With DFT-r2SCAN, we obtain for a Zn atom (neighbours O at 1.91, 1.97, 2.00 and 2.31 Å; nearest metal Ga at 2.82 Å; 2.06 Å from the defect) at an O vacancy (charge +1; the missing O was bonded to 2 Ga and 1 Zn; nearest metals Ga at 1.8 Å, Ga at 1.8 Å, Zn at 2.1 Å, Ga at 2.9 Å and Zn at 3.5 Å) in amorphous In-Ga-Zn oxide (In:Ga:Zn = 1:3:2) (remark: a learned potential made the glass; this form is never the stable one in HSE06) a s contribution to the local spin moment in the PAW sphere of -0.002 electrons, a n_p↑ − n_p↓ within the atomic PAW sphere of 0.010 electrons and a d-orbital spin population in the atom's PAW sphere of 0.015 electrons.
With DFT-r2SCAN, we obtain for a Zn atom (neighbours O at 1.81, 1.82 and 2.05 Å; nearest metal Ga at 2.94 Å; 2.38 Å from the defect) at an O vacancy (charge +1; the missing O was bonded to 2 Ga and 1 Zn; nearest metals Ga at 1.8 Å, Ga at 1.8 Å, Zn at 2.4 Å, Ga at 3.9 Å and In at 3.9 Å) in amorphous InGaZnO4 (remark: a learned potential made the glass; this form is never the stable one in HSE06) a s contribution to the local spin moment in the PAW sphere of -0.002 electrons, a n_p↑ − n_p↓ within the atomic PAW sphere of 0.003 electrons and a d-orbital spin population in the atom's PAW sphere of 0.008 electrons.